Compound  Case  Method  Remark  Result
Ge(100)(2×1) with two Br atoms per dimer (one on each Ge)  etch step (*Ge)GeBr3 + HBr(g) → *GeH + GeBr4(g) (HBr breaking the last Ge-Ge back bond; once the site has reacted with 2 Br2), simulation cell of 1.28 nm²  HSE06-D3(BJ)//r2SCAN+rVV10  includes the strain of a crowded layer; its k-points omit Γ, so the gap may be too wide  calculated thin-slab bandgap (before the etch step, surface states included) 1.46 eV; position of the slab's highest filled level prior to reaction, with the vacuum level set to zero -6.50 eV; lowest unoccupied orbital energy of the initial slab on the absolute vacuum scale -5.04 eV
Si(100)(2×1) with two F atoms per dimer (one on each Si)  etch step F2(g) → F (on a further Si) + F (on the site's own Sn and its neighbour Si), with the surface's Sn-Si parted (the first reaction of F2 near the Sn-Si back bond of (*Si)2(*SiF)SnF; Sn in place of the reacting Si atom), simulation cell of 1.18 nm²  r2SCAN+rVV10  its k-points omit Γ, so the gap may be too wide  calculated thin-slab bandgap (before the etch step, surface states included) 1.40 eV; calculated band gap of the thin slab with adsorbed products, including surface states 1.08 eV
bare (100) surface of MgO  etch step SF4(g) → F (on 1 Mg) + SF3 (on 2 Mg and 1 O), with the surface's Mg-O parted (SF4 breaking its S-F bond), simulation cell of 1.41 nm²  r2SCAN+rVV10  -  calculated thin-slab bandgap (before the etch step, surface states included) 4.07 eV; calculated band gap of the thin slab with adsorbed products, including surface states 3.82 eV
clean (001) face of ZrO2 in the monoclinic phase  etch step Cl2(g) → Cl (on 1 O and 2 Zr) + Cl (on 1 Zr) (Cl2 breaking its Cl-Cl bond), simulation cell of 1.07 nm²  HSE06-D3(BJ)//r2SCAN+rVV10  the molecule's bond ends only stretched, and its full parting wasn't followed; the surface is metastable, as it has a lower form  calculated band gap of the thin slab with adsorbed products, including surface states 4.48 eV
(0001) surface of β-Si3N4 covered with NH2 (6.0 nm⁻²) and NH (6.0 nm⁻²)  reaction N-SiH(NH2)(NMe2)* + NH3 → N-SiH(NH2)2* + HNMe2 (co-reactant's ligand exchange; following N-H* + SiH(NMe2)3 → N-SiH(NMe2)2* + HNMe2 and then N-SiH(NMe2)2* + NH3 → N-SiH(NH2)(NMe2)* + HNMe2; the grafted Si is bonded to one NH of the surface), in-plane supercell area of 1.50 nm²  HSE06-D3(BJ)//r2SCAN+rVV10  -  calculated electronic gap of the thin slab model with its surface states prior to the reaction step 4.22 eV; ε_HOMO of the starting slab relative to the vacuum level -5.04 eV; position of the initial slab's lowest empty electronic state relative to E_vac -0.81 eV; calculated band gap of the thin slab after the reaction step (surface states included, any gas-phase product removed) 4.09 eV; slab HOMO energy vs. vacuum after reaction (any gas-phase product removed) -4.80 eV; slab ε_LUMO referenced to the vacuum level (after the step, any evolved gas removed) -0.71 eV
(2×1) Si0.5Ge0.5(100) with one hydrogen atom chemisorbed on each atom of the surface dimers  etch step (*Si)GeF3 + HF(g) + H2O(g) → *SiH + GeF4(g) + H2O(g) (HF breaking the last Ge-Si back bond, with H2O as the proton's relay; once the site has reacted with 2 HF), at the Ge atom initially coordinated to three F at 1.73, 1.75 and 1.75 Å and one Si at 2.39 Å, breaking the 2.39 Å bond, 1.22 nm² supercell  HSE06-D3(BJ)//r2SCAN+rVV10  its k-points omit Γ, so the gap may be too wide; one random arrangement of the alloy  calculated thin-slab bandgap (before the etch step, surface states included) 2.22 eV; position of the slab's highest filled level prior to reaction, with the vacuum level set to zero -5.89 eV; lowest unoccupied orbital energy of the initial slab on the absolute vacuum scale -3.67 eV; calculated transition-state bandgap of the thin slab with surface states 1.78 eV
bare (10-10) surface of GaN  etch step *GaCl2 + Cl2(g) → *GaCl2-Cl + Cl (on 1 N), where Cl is shared with Ga (Cl2 splitting its Cl-Cl bond; once the site has reacted with 2 Cl2), simulation cell of 0.99 nm²  HSE06-D3(BJ)//r2SCAN+rVV10  the reference surface relaxed to a lower form; the site starts with other ligands than the equation's  calculated thin-slab bandgap (before the etch step, surface states included) 2.59 eV; position of the slab's highest filled level prior to reaction, with the vacuum level set to zero -6.95 eV; lowest unoccupied orbital energy of the initial slab on the absolute vacuum scale -4.37 eV
H-covered AlN(000-1)  reaction CH3(g) + H* → CH4(g) (abstraction by a radical) at a surface N atom, three-quarter H coverage of the outermost atoms, 1.00 nm² cell  r2SCAN+rVV10  its k-points omit Γ, so the gap may be too wide  calculated electronic gap of the thin slab model with its surface states prior to the reaction step 3.58 eV; calculated transition-state bandgap of the thin slab with surface states included 1.04 eV; calculated band gap of the thin slab after the reaction step (surface states included, any gas-phase product removed) 0.57 eV
4H-SiC(11-20) surface covered with H atoms  neutral O atom on C's site, in-plane supercell area of 1.07 nm²  HSE06-D3(BJ)//r2SCAN+rVV10  includes a rearrangement of the surface; its k-points omit Γ, so the gap may be too wide  calculated E_g with O in the top atomic plane of the slab 3.99 eV; E_HOMO (vs. vacuum), O in the first atomic layer -5.62 eV; bottom of the unoccupied states of the slab with O in the outermost layer, relative to the vacuum level -1.64 eV; calculated gap of the thin slab with its surface states with O in the second atomic layer 3.40 eV; E_HOMO (vs. vacuum), O in the first subsurface atomic layer -5.23 eV; lowest empty level of the slab with O in the second atomic layer, with respect to the vacuum level -1.83 eV
bare (1-102)-oriented α-Al2O3 surface  etch step *OH + *OH → *O + H2O(g) (H2O forming from OH and a neighbouring OH; once the site has reacted with 2 HCl), simulation cell of 1.22 nm²  HSE06-D3(BJ)//r2SCAN+rVV10  the initial surface may have a lower form  calculated thin-slab bandgap (before the etch step, surface states included) 5.70 eV; position of the slab's highest filled level prior to reaction, with the vacuum level set to zero -8.18 eV; lowest unoccupied orbital energy of the initial slab on the absolute vacuum scale -2.48 eV
amorphous Si2N2O terminated with 1.7 NH2, 3.4 OH and 3.4 NH groups per nm²  etch step (*NH)(*O)Si(OH)2 + H2O(g) → (*O)Si(OH)3 + *NH2 (H2O breaking the Si-N back bond, with a neighbouring group of the surface as the proton's relay; once the site has reacted with 1 H2O), at the Si atom initially coordinated to three O at 1.62, 1.63 and 1.66 Å and one N at 1.71 Å, breaking the 1.71 Å bond, 1.18 nm² supercell  HSE06-D3(BJ)//r2SCAN+rVV10  its edge-sharing tetrahedra may be unusually reactive; one patch of a glass that a learned potential made; one site of one small amorphous model; the surface is metastable, as it has a lower form  calculated band gap of the thin slab with adsorbed products, including surface states 4.94 eV
(101)-oriented alpha-cristobalite SiO2 with a silanol number of 4.9 OH/nm2 (all single silanols)  reaction O-GeI3* + H → O-GeI2* + HI (ligand's removal by a hydrogen atom; following O-H* + GeI4 → O-GeI3* + HI; the grafted Ge is bonded to one O of the surface), in-plane supercell area of 1.63 nm²  HSE06-D3(BJ)//r2SCAN+rVV10  -  calculated electronic gap of the thin slab model with its surface states prior to the reaction step 3.88 eV; ε_HOMO of the starting slab relative to the vacuum level -7.61 eV; position of the initial slab's lowest empty electronic state relative to E_vac -3.73 eV; calculated band gap of the thin slab after the reaction step (surface states included, any gas-phase product removed) 1.70 eV; slab HOMO energy vs. vacuum after reaction (any gas-phase product removed) -6.72 eV; slab ε_LUMO referenced to the vacuum level (after the step, any evolved gas removed) -5.02 eV
clean GaP(001)-2×4 with heterodimers  reaction Sb(CH3)3(g) → Sb(CH3)2* + CH3* (dissociative adsorption; Sb(CH3)2 goes to the P atom and CH3 to the Ga atom) at the two atoms of one dimer (bare Ga and bare P), in-plane supercell area of 2.36 nm²  HSE06-D3(BJ)//r2SCAN+rVV10  its k-points omit Γ, so the gap may be too wide  calculated electronic gap of the thin slab model with its surface states prior to the reaction step 1.94 eV; ε_HOMO of the starting slab relative to the vacuum level -5.05 eV; position of the initial slab's lowest empty electronic state relative to E_vac -3.12 eV; calculated transition-state bandgap of the thin slab with surface states included 1.28 eV; calculated thin-slab band gap including surface states with the products adsorbed 1.92 eV